Simulation summary

Within transition-state theory on rev-vdW-DF2//r²SCAN+rVV10, the ligand transfer F* + BI3 → I* + BFI2, which hands I to a top Si atom (originally bonded to 3 O and 1 F) on α-cristobalite SiO2(101) with 4.9 F per nm² (1.63 nm² cell) (remark: r2SCAN+rVV10 missed its lab check on barriers) is found to have a log10 of the rate of crossing the barrier in s⁻¹ (from the gas at 1 Torr, per free site, 150 °C) of -13.3, a log10 of the rate of crossing the barrier in s⁻¹ (from the gas at 1 Torr, per free site, 250 °C) of -10.8, a log10 of the rate of crossing the barrier in s⁻¹ (from the gas at 1 Torr, per free site, 350 °C) of -9.0, a log10 of the rate constant of crossing the barrier in s⁻¹ (from the adsorbed state, 150 °C) of -4.2, a log10 of the rate constant of crossing the barrier in s⁻¹ (from the adsorbed state, 250 °C) of -1.1 and a log10 of the rate constant of crossing the barrier in s⁻¹ (from the adsorbed state, 350 °C) of 1.0.

The reaction O-SiH2(NHtBu)* + H2O → O-SiH2(OH)* + tBuNH2 (co-reactant's ligand exchange; following O-H* + SiH2(NHtBu)2 → O-SiH2(NHtBu)* + tBuNH2; the grafted Si is bonded to one O of the surface) on hydroxylated α-Al2O3(0001), with 15.3 bridging OH per nm² (1.37 nm² cell) was studied in transition-state theory on r²SCAN+rVV10 (remark: this method missed its lab check on barriers), where its log10 of the rate of crossing the barrier in s⁻¹ (from the gas at 1 Torr, per free site, 100 °C) equals -4.0, its log10 of the rate of crossing the barrier in s⁻¹ (from the gas at 1 Torr, per free site, 200 °C) equals -2.9, its log10 of the rate of crossing the barrier in s⁻¹ (from the gas at 1 Torr, per free site, 300 °C) equals -2.1, its log10 of the rate of crossing the barrier in s⁻¹ (from the gas at 1 Torr, per free site, 400 °C) equals -1.6, its log10 of the rate constant of crossing the barrier in s⁻¹ (from the adsorbed state, 100 °C) equals -1.9 and its log10 of the rate constant of crossing the barrier in s⁻¹ (from the adsorbed state, 200 °C) equals 0.9.

The etch step (*Si)SiF3 + Br(g) → *Si• + SiBrF3(g) (Br• breaking the last Si-Si back bond; once the site has reacted with 2 F2) on Si(110) with one F on each top Si atom (A = 1.25 nm² per surface cell) was studied in transition-state theory on r²SCAN+rVV10 (remark: this method missed its lab check on barriers; a lower path may exist; semilocal DFT tends to lower or remove radicals' barriers; without the halogen atom's spin-orbit coupling), where its log10 of the rate of crossing the barrier in s⁻¹ (from the gas at 1 Torr, per free site, 25 °C) equals -0.5, its log10 of the rate of crossing the barrier in s⁻¹ (from the gas at 1 Torr, per free site, 250 °C) equals 1.5 and its log10 of the rate of crossing the barrier in s⁻¹ (from the gas at 1 Torr, per free site, 600 °C) equals 2.6.

The reaction GeCl2(g) + H* → GeHCl2* (insertion in a surface bond) at a surface Ge atom on (2×1) phase of H-covered Ge(001) (lateral cell area of 2.56 nm²) was studied in transition-state theory on HSE06-D3(BJ)//r²SCAN+rVV10 (remark: not checked against measurements), where its log10 of the rate of crossing the barrier in s⁻¹ (from the gas at 1 Torr, per free site, 300 °C) equals -2.2, its log10 of the rate of crossing the barrier in s⁻¹ (from the gas at 1 Torr, per free site, 400 °C) equals -1.6, its log10 of the rate of crossing the barrier in s⁻¹ (from the gas at 1 Torr, per free site, 500 °C) equals -1.2, its log10 of the rate constant of crossing the barrier in s⁻¹ (from the adsorbed state, 300 °C) equals 2.1, its log10 of the rate constant of crossing the barrier in s⁻¹ (from the adsorbed state, 400 °C) equals 3.7 and its log10 of the rate constant of crossing the barrier in s⁻¹ (from the adsorbed state, 500 °C) equals 4.9.

The reaction CoCp(CO)2 → Co(C5H5)(CO)* + CO* (dissociative adsorption) on bare Ag(111) (1.15 nm² cell) was studied in transition-state theory on RPBE//r²SCAN+rVV10 (remark: r2SCAN+rVV10 missed its lab check on barriers), where its log10 of the rate of crossing the barrier in s⁻¹ (from the gas at 1 Torr, per free site, 100 °C) equals -21.7, its log10 of the rate of crossing the barrier in s⁻¹ (from the gas at 1 Torr, per free site, 200 °C) equals -16.9, its log10 of the rate of crossing the barrier in s⁻¹ (from the gas at 1 Torr, per free site, 300 °C) equals -13.7 and its log10 of the rate of crossing the barrier in s⁻¹ (from the gas at 1 Torr, per free site, 400 °C) equals -11.4.

Within transition-state theory on r²SCAN+rVV10, the reaction O-H* + SiH2Me2 → O-SiHMe2* + H2 (first ligand exchange) on hydroxylated monoclinic HfO2(-111), with 2.3 terminal OH and 2.3 bridging OH per nm² (1.31 nm² cell) (remark: this method missed its lab check on barriers; a higher saddle may lie on the way; other bonds change too) is found to have a log10 of the rate of crossing the barrier in s⁻¹ (from the gas at 1 Torr, per free site, 100 °C) of 1.0, a log10 of the rate of crossing the barrier in s⁻¹ (from the gas at 1 Torr, per free site, 200 °C) of 0.9, a log10 of the rate of crossing the barrier in s⁻¹ (from the gas at 1 Torr, per free site, 300 °C) of 1.0, a log10 of the rate of crossing the barrier in s⁻¹ (from the gas at 1 Torr, per free site, 400 °C) of 1.0, a log10 of the rate constant of crossing the barrier in s⁻¹ (from the adsorbed state, 100 °C) of 3.6 and a log10 of the rate constant of crossing the barrier in s⁻¹ (from the adsorbed state, 200 °C) of 5.5.

Within transition-state theory on HSE06-D3(BJ)//r²SCAN+rVV10, the reaction SiCl3CH3(g) → SiCl2CH3* + Cl* (dissociative adsorption; SiCl2CH3 goes to the C atom and Cl to the Si atom) at two bonded surface atoms (bare Si and bare C) on otherwise H-covered 4H-SiC(11-20) (1.07 nm² cell) (remark: r2SCAN+rVV10 missed its lab check on barriers) is found to have a log10 of the rate of crossing the barrier in s⁻¹ (from the gas at 1 Torr, per free site, 1100 °C) of 1.6, a log10 of the rate of crossing the barrier in s⁻¹ (from the gas at 1 Torr, per free site, 1350 °C) of 1.5, a log10 of the rate of crossing the barrier in s⁻¹ (from the gas at 1 Torr, per free site, 1600 °C) of 1.5, a log10 of the rate constant of crossing the barrier in s⁻¹ (from the adsorbed state, 1100 °C) of 9.8, a log10 of the rate constant of crossing the barrier in s⁻¹ (from the adsorbed state, 1350 °C) of 10.1 and a log10 of the rate constant of crossing the barrier in s⁻¹ (from the adsorbed state, 1600 °C) of 10.3.

The reaction SiH4(g) → SiH3* + H* (dissociative adsorption; SiH3 goes to the P atom and H to the In atom) at two top atoms that face each other across a trough (bare In and bare P) on clean InP(110) slab (lateral cell size 1.47 nm²) was studied in transition-state theory on rev-vdW-DF2//r²SCAN+rVV10 (remark: r2SCAN+rVV10 missed its lab check on barriers), where its log10 of the rate of crossing the barrier in s⁻¹ (from the gas at 1 Torr, per free site, 400 °C) equals 1.0, its log10 of the rate of crossing the barrier in s⁻¹ (from the gas at 1 Torr, per free site, 550 °C) equals 1.2, its log10 of the rate of crossing the barrier in s⁻¹ (from the gas at 1 Torr, per free site, 700 °C) equals 1.4, its log10 of the rate constant of crossing the barrier in s⁻¹ (from the adsorbed state, 400 °C) equals 7.7, its log10 of the rate constant of crossing the barrier in s⁻¹ (from the adsorbed state, 550 °C) equals 8.2 and its log10 of the rate constant of crossing the barrier in s⁻¹ (from the adsorbed state, 700 °C) equals 8.6.

Within transition-state theory on RPBE//r²SCAN+rVV10, the reaction SiH2Cl2(g) → SiHCl2* + H* (dissociative adsorption; SiHCl2 goes to the Sn atom and H to the Ge atom) at the two atoms of one dimer (bare Ge and bare Sn) on otherwise H-terminated Ge(001)-(2×1) (lateral cell area of 2.56 nm²) (remark: r2SCAN+rVV10 missed its lab check on barriers; one fragment hasn't reached its own site; the saddle may be that of another motion; this method's largest rise lies between other states) is found to have a log10 of the rate of crossing the barrier in s⁻¹ (from the gas at 1 Torr, per free site, 300 °C) of -5.5, a log10 of the rate of crossing the barrier in s⁻¹ (from the gas at 1 Torr, per free site, 400 °C) of -4.4 and a log10 of the rate of crossing the barrier in s⁻¹ (from the gas at 1 Torr, per free site, 500 °C) of -3.6.

The reaction Ta-N-H* + AlMe3 → Ta-N-AlMe2* + CH4 (next cycle's ligand exchange; following N-H* + TaCl5 → N-TaCl4* + HCl and then N-TaCl4* + NH3 → N-TaCl3(NH2)* + HCl and then N-TaCl3(NH2)* + NH3 → N-TaCl2(NH2)2* + HCl and then N-TaCl2(NH2)2* + NH3 → N-TaCl(NH2)3* + HCl and then N-TaCl(NH2)3* + NH3 → N-Ta(NH2)4* + HCl; the grafted Ta is bonded to one NH of the surface) on β-Si₃N₄(0001) terminated with 6.0 NH₂ and 6.0 NH groups per nm² (lateral cell size 1.50 nm²) was studied in transition-state theory on rev-vdW-DF2//r²SCAN+rVV10 (remark: r2SCAN+rVV10 missed its lab check on barriers), where its log10 of the rate of crossing the barrier in s⁻¹ (from the gas at 1 Torr, per free site, 300 °C) equals 1.6 and its log10 of the rate of crossing the barrier in s⁻¹ (from the gas at 1 Torr, per free site, 400 °C) equals 1.2.

Within transition-state theory on RPBE//r²SCAN+rVV10, the etch step CHF3(g) → CF2 (near the surface, with no covalent bond to it) + F (on 1 C) + H (on 1 C) (CHF3 breaking its C-F bond) on bare diamond(100)(2×1) in the symmetric-dimer configuration (1.01 nm² slab model) (remark: not checked against measurements; its electronic state is in doubt; other bonds change too; r2SCAN+rVV10's magnetism here may be an artefact) is found to have a log10 of the rate of crossing the barrier in s⁻¹ (from the gas at 1 Torr, per free site, 25 °C) of -30.8, a log10 of the rate of crossing the barrier in s⁻¹ (from the gas at 1 Torr, per free site, 250 °C) of -16.8 and a log10 of the rate of crossing the barrier in s⁻¹ (from the gas at 1 Torr, per free site, 600 °C) of -9.1.

Within transition-state theory on ωB97M-V//r²SCAN+rVV10, the reaction NH2* + N2H4 → NHNH2* + NH3 (surface group's replacement) on GaN(101̄0) fully covered by NH₂ on the top Ga sites and H on the top N sites, one per site (lateral cell area of 0.99 nm²) (remark: not checked against measurements; a lower path may exist) is found to have a log10 of the rate of crossing the barrier in s⁻¹ (from the gas at 1 Torr, per free site, 100 °C) of -17.3, a log10 of the rate of crossing the barrier in s⁻¹ (from the gas at 1 Torr, per free site, 200 °C) of -13.5, a log10 of the rate of crossing the barrier in s⁻¹ (from the gas at 1 Torr, per free site, 300 °C) of -10.9, a log10 of the rate of crossing the barrier in s⁻¹ (from the gas at 1 Torr, per free site, 400 °C) of -9.1, a log10 of the rate constant of crossing the barrier in s⁻¹ (from the adsorbed state, 100 °C) of -12.3 and a log10 of the rate constant of crossing the barrier in s⁻¹ (from the adsorbed state, 200 °C) of -7.1.